DFT results

formula  space group  functional  average volume per atom [Å^3/atom]
tetragonal ordered BiSb2O4Br0.5Cl0.5  No. 139  rSCAN  17